Calculated properties

According to DFT-r2SCAN, NiTbC₂ (space group Amm2, orthorhombic) has a ρph(300 K) along the most conductive axis of 37.08 micro-ohm cm.

At the DFT-PBEsol level, NiFe₂H (space group I4mm, tetragonal) shows a ρph(300 K) along the most conductive axis of 5.89 micro-ohm cm, a mean current spin polarization ⟨P⟩ (e-ph scattering only) of 91 %, a magnitude of the average transport spin polarization (electron–phonon scattering only) of 91 % and a phonon-limited current spin polarization P, maximized over direction of 96 %.

At the DFT-PBEsol level, Zn₃Li (space group R32, rhombohedral) shows a ρph(300 K) along the most conductive axis of 8.85 micro-ohm cm, an electrical resistivity anisotropy ratio (max/min) of 1.26, a phonon-limited electrical resistivity at 77 K from the Ziman formula of 1.92 micro-ohm cm, a phonon-limited temperature coefficient of resistivity α (300 K) of 0.357 % per K, an electron mean free time in the Drude model at 300 K of 10.3 fs and a plasma frequency (PBEsol) of 6.80 eV.

According to DFT-r2SCAN, Zn₂CuCa (space group Cmcm, orthorhombic) has a ρph(300 K) along the most conductive axis of 11.24 micro-ohm cm, an electrical resistivity anisotropy ratio (max/min) of 3.20, a Ziman resistivity ρe-ph at T = 77 K (r²SCAN) of 2.99 micro-ohm cm, a r2SCAN phonon-limited TCR at 300 K of 0.350 % per K, a Drude mean free time of electrons at 300 K from the r2SCAN functional of 10.1 fs and a Drude plasma frequency calculated with r2SCAN of 5.54 eV.

According to DFT-PBEsol, In₄Rh₃Ru (space group Im3̄m, cubic) has a ρph(300 K) along the most conductive axis of 3.90 micro-ohm cm, an electrical resistivity anisotropy ratio (max/min) of 1.00, a phonon-limited electrical resistivity at 77 K from the Ziman formula of 0.65 micro-ohm cm, a phonon-limited temperature coefficient of resistivity α (300 K) of 0.356 % per K, an electron mean free time in the Drude model at 300 K of 70.4 fs and a plasma frequency (PBEsol) of 4.22 eV.

According to DFT-PBEsol, Pd₃Fe (space group Pmmn, orthorhombic) has a ρph(300 K) along the most conductive axis of 4.52 micro-ohm cm, a mean current spin polarization ⟨P⟩ (e-ph scattering only) of 91 %, a magnitude of the average transport spin polarization (electron–phonon scattering only) of 91 % and a phonon-limited current spin polarization P, maximized over direction of 92 %.

According to DFT-PBEsol, Mg2HfB6 (space group P6/mmm) has a ρph(300 K) along the most conductive axis of 8.70 micro-ohm cm, an electrical resistivity anisotropy ratio (max/min) of 1.75, a phonon-limited electrical resistivity at 77 K from the Ziman formula of 0.40 micro-ohm cm, a phonon-limited temperature coefficient of resistivity α (300 K) of 0.582 % per K, an electron mean free time in the Drude model at 300 K of 18.1 fs and a plasma frequency (PBEsol) of 5.16 eV.

According to DFT-PBEsol, Co3Ni (space group Pm-3m) has a ρph(300 K) along the most conductive axis of 2.03 micro-ohm cm, a mean current spin polarization ⟨P⟩ (e-ph scattering only) of 92 %, a magnitude of the average transport spin polarization (electron–phonon scattering only) of 92 % and a phonon-limited current spin polarization P, maximized over direction of 92 %.

According to DFT-PBEsol, HfCo8 (space group I4/mmm) has a ρph(300 K) along the most conductive axis of 10.44 micro-ohm cm, a mean current spin polarization ⟨P⟩ (e-ph scattering only) of 87 %, a magnitude of the average transport spin polarization (electron–phonon scattering only) of 87 % and a phonon-limited current spin polarization P, maximized over direction of 92 %.

According to DFT-r2SCAN, Ca₂Na₅N (space group R3̄m, rhombohedral) (spin-orbit: if heavy) has a ρph(300 K) along the most conductive axis of 3.48 micro-ohm cm, an electrical resistivity anisotropy ratio (max/min) of 34.52, a r2SCAN Ziman electron-phonon resistivity at 77 K, SOC-corrected where applicable of 0.93 micro-ohm cm, a phonon-limited TCR at 300 K (r2SCAN, including any SOC correction) of 0.358 % per K, a Drude relaxation time at 300 K (r2SCAN, with any spin-orbit correction) of 45.5 fs and a r2SCAN plasma energy including any spin-orbit correction of 4.58 eV.

According to DFT-r2SCAN, BeTiSi (space group P6̄m2, hexagonal) has a ρph(300 K) along the most conductive axis of 11.50 micro-ohm cm, an electrical resistivity anisotropy ratio (max/min) of 1.28, a Ziman resistivity ρe-ph at T = 77 K (r²SCAN) of 0.95 micro-ohm cm, a r2SCAN phonon-limited TCR at 300 K of 0.437 % per K, a Drude mean free time of electrons at 300 K from the r2SCAN functional of 36.1 fs and a Drude plasma frequency calculated with r2SCAN of 3.17 eV.

According to DFT-PBEsol, Zr₃C₂N (space group P3̄m1, trigonal) has a ρph(300 K) along the most conductive axis of 10.24 micro-ohm cm, an electrical resistivity anisotropy ratio (max/min) of 1.55, a phonon-limited electrical resistivity at 77 K from the Ziman formula of 0.65 micro-ohm cm, a phonon-limited temperature coefficient of resistivity α (300 K) of 0.500 % per K, an electron mean free time in the Drude model at 300 K of 15.8 fs and a plasma frequency (PBEsol) of 5.17 eV.